crystal  system  functional  remark  result
AlMe2Cl adsorbed on chlorinated α-Al2O3(0001), with 5.1 terminal Cl and 5.1 bridging OH per nm²  coverage 0.73 per nm², intact  r2SCAN+rVV10  -  shortest Cl-Al bond length between adsorbate and surface 2.40 Å; shortest Al-Cl bond length between adsorbate and surface 2.32 Å; shortest O-H···Cl hydrogen bond length, from surface H to acceptor Cl 2.15 Å; largest Al-Cl bond length change upon adsorption 0.216 Å
gas-phase ion-pair formation e⁻ + TeH(SMe) → Te(SMe)⁺ + H⁻ + e⁻  -  r2SCAN-D4//ωB97X-D3(BJ)  not checked against measurements; a ground state's spin is unsure  0 K thermochemical limit for the reaction 9.87 eV